{"formula": "single Ru adatom on the Cu_0.75Sn_0.25 top layer of Cu(111)", "xc": "transition-state theory on r2SCAN+rVV10", "remark": "not checked against measurements; functionals disagree on its spin; the added element's arrangement is assumed; the prefactor is assumed, and may be tenfold off", "rate per path of exchange with a surface atom (25 °C) [s⁻¹]": 6.7e-06, "rate per path of exchange with a surface atom (100 °C) [s⁻¹]": 0.022, "rate per path of exchange with a surface atom (250 °C) [s⁻¹]": 230, "rate per path of exchange with a surface atom (400 °C) [s⁻¹]": 40000}